With DFT (r2SCAN), we obtain for a Ga atom (bonded to 4 O; 2.79 Å from the defect) at an O vacancy holding one H (charge +1; as H on metal; the missing O was bonded to 1 In and 2 Ga; nearest metals In at 2.0 Å, Ga at 2.7 Å, Ga at 2.9 Å, Zn at 3.2 Å and Zn at 3.3 Å) in InGaZnO4 (amorphous, low density, 4.75 g/cm³) (remark: not checked against measurements; a learned potential made the glass; includes a lasting rearrangement of the glass; without the cell's charged background, about 0.2 eV higher per unit of positive charge; with the core hole its sign may differ) a Ga 1s BE shift (initial state only) vs. mean Ga BE of the defect-free film of 0.22 eV and an initial-state Ga 1s core-level binding energy shift relative to the same atom in the defect-free structure of 0.09 eV.